Calculated properties

Formula, Case, Functional, Transition-state Bader charge of the reacting Sb atom [e], Transition-state Bader charge of the reacting C atom [e]
otherwise clean GaSb(110) surface, "reaction Ga(CH3)2* → GaCH3* + CH3* (decomposition of an adsorbed fragment; the group's CH3 moves to a surface Ga atom that is three or more bonds from its site, and its Ga atom bonds to a surface Sb atom that is two bonds from its site) at two bonded surface atoms (Ga-CH3 and Sb-Ga(CH3)2), 1.58 nm² cell", r2SCAN+rVV10, -0.37, -0.39